First-principles data

compound  symmetry  method  magnetic moment per atom [μ_B/atom]
Cd1 Cs2 Cu3 Se4  P-4m2  DFT-r2SCAN  0.0
N6 Nb3 Zr2  Cm  DFT-r2SCAN  0.0
Cu2 S2 Tl1  I4/mmm  HSEsol  0.0
Ba1 Pt1  P63/mmc  DFT-PBE  0.0
Rh1 Te1  R-3m  r2SCAN+rVV10  0.0
Ba2 Hf1 S4  I4/mmm  r2SCAN+D3  0.0
Be1 Ge1 Mg1  P4/nmm  DFT-r2SCAN  0.0
PtSnBr6  R-3  rev-vdW-DF2  0.0